{"compound": "Al3As4In", "space_group": "P-43m", "system": "substitutional Se on the As site, an ordered alloy", "method": "DFT (r2SCAN)", "Bader charge of the Se atom in charge state +1 [e]": -1.42}